DFT results

monoclinic Br₈NOs₂ (No. 12)
functional: hybrid DFT (HSE06)
computed smallest direct band-gap energy Eg,dir: 0.86 eV

orthorhombic Ni₂SiSr (No. 59)
functional: DFT (r2SCAN)
ε2^inter(0.5 eV): 7.1
ε2^inter(0.75 eV): 12
ε2^inter(1 eV): 23
ε2^inter(1.25 eV): 29
ε2^inter(1.5 eV): 18
ε2^inter(2 eV): 15

tetragonal F₄PdRb₂ (No. 123)
functional: hybrid DFT (HSE06)
computed electronic band gap: 3.83 eV

YMg4S5 (I4/mmm)
functional: DFT (r2SCAN)
ε2^inter(0.5 eV): 3.1
ε2^inter(0.75 eV): 2.3
ε2^inter(1 eV): 0.78
ε2^inter(1.25 eV): 1.9
ε2^inter(1.5 eV): 1.2
ε2^inter(2 eV): 0.53

tetragonal Al₂CoFe₂Hf₂Rh (No. 115)
functional: DFT (r2SCAN)
distance between the nearest hafnium and cobalt atoms: 2.59 Å
distance between the nearest hafnium and iron atoms: 2.59 Å
distance between the nearest iron and aluminum atoms: 2.61 Å
distance between the nearest rhodium and aluminum atoms: 2.62 Å

Zr3Ta3N (Fd-3m)
functional: DFT (r2SCAN)
CIELAB lightness L*: 78
CIELAB a*: 1
CIELAB b*: -3
chroma in the CIE L*a*b* colour space: 3

orthorhombic Mg₅Sb₄ (No. 64)
functional: DFT (r2SCAN)
intensity reflection coefficient at 450 nm: 50 %
intensity reflection coefficient at 550 nm: 48 %
intensity reflection coefficient at 633 nm: 48 %
intensity reflection coefficient at 650 nm: 48 %

Sr2VO4 (P21/c)
functional: r2SCAN+U shifted to the HSE06 gap
n at 589 nm along the indicatrix axis 5° from the crystallographic c axis: 1.88
real part of the refractive index for E ∥ b at 589 nm: 1.93
refractive index n for 589 nm light polarised nearly normal to the b–c plane: 1.94

monoclinic Ge₂La₆SiTe₃ (No. 12)
functional: r2SCAN+rVV10
optical dielectric constant (real part, 633 nm): 6.1
ε2 at 633 nm: 6.9

rhombohedral BaGa₄Pd₂Rh (No. 166)
functional: DFT (r2SCAN)
abs(CQ) for Pd: 15.9 MHz
Pd NQR frequency ν_NQR (highest line): 4.78 MHz

hexagonal Al₃Pd₂PtZr₃ (No. 189)
functional: DFT (r2SCAN)
ωp: 2.91 eV
root-mean-square Fermi velocity: 4.55 ×10⁵ m/s
ρ·λ: 27.1 ×10⁻¹⁶ Ω m²
ωp,min: 0.97 eV
highest plasma frequency ωp in any direction: 4.85 eV
resistivity × MFP along the best axis: 9.88 ×10⁻¹⁶ Ω m²

orthorhombic AgGe₂P₄Si (No. 42)
functional: DFT (r2SCAN)
Si-site Vzz: 0.69 ×10²¹ V/m²
Si quadrupolar asymmetry parameter ηQ: 0.98